Compound  Symmetry  System  Method  Remark  Enthalpy of formation [eV/atom]  measured
rhombohedral lithium bismuth oxide (LiBiO3)  R32, no. 155  -  SevenNet-l3i5 (machine-learned potential)  -  -1.2  -
hexagonal cerium nickel arsenide (CeNiAs)  P63/mmc, no. 194  -  MS2  doubtful: it includes the strain energy of another functional's geometry  -1.0  -
orthorhombic GaB3N2As2  Pmm2, no. 25  -  rev-vdW-DF2  -  0.1  -
GaInAsSb  R3m  -  PET-OMAD-S (machine-learned potential)  -  -0.2  -
cubic V4C3N  Pm-3m, no. 221  -  DFT (r2SCAN)  doubtful: it includes the strain energy of another functional's geometry  -0.7  -
Bi2InSbTe6  -  two-dimensional crystal  r2SCAN+D3(BJ)  doubtful: it includes the strain energy of another functional's geometry  -0.2  -
rhombohedral Au2S3I  R-3m, no. 166  -  SevenNet-l3i5 (machine-learned potential)  -  0.0  -
Mo2Co3Ni3  Pmmm  -  RPBE  doubtful: it includes the strain energy of another functional's geometry  0.1  -
cubic thallium iodide (TlI)  Fm-3m, no. 225  -  DFT (r2SCAN)  doubtful: it includes the strain energy of another functional's geometry  -0.9  TlI (Cmcm): formation enthalpy = -123.8 kJ/mol (298 K)
orthorhombic lithium lanthanum lead phosphide (LiLaPbP2)  Pmmm, no. 47  -  DFT-PBE  -  -0.7  -
TiMo4  Fmmm  -  PET-MAD-S 1.6 (machine-learned potential)  -  -0.1  -
tetragonal barium magnesium vanadium oxide (BaMgVO4)  I4mm, no. 107  -  DFT (LDA)  -  -2.7  -